1. α-cristobalite SiO2(101) with 4.9 single silanols per nm², band of the torsion of OH bonded to Si (mixed with the bend of MoH bonded to two N and O; the highest in wavenumber of 3 such; one mode per cell) at the reacting site after the step O-Mo(NMe2)3* → O-MoH(NMe2)2* + MeN=CH2 (earlier: Mo(NMe2)4 binds at O-H and loses NMe2 as HNMe2), 1.6 nm² cell: rev-vdW-DF2 (remark: not checked against measurements; the product may have lower forms) infrared intensity per cell for polarization perpendicular to the surface 8.5 km/mol